According to derived from the RPA on the volume (on r2SCAN's orbitals), monoclinic Sr4H7 (Pm, No. 6) has a mass density ρ within the random phase approximation (RPA) of 3.308 g cm⁻³. According to derived from the RPA on the volume (on r2SCAN's orbitals), UNbC2 (R-3m) has a mass density ρ within the random phase approximation (RPA) of 11.84 g cm⁻³.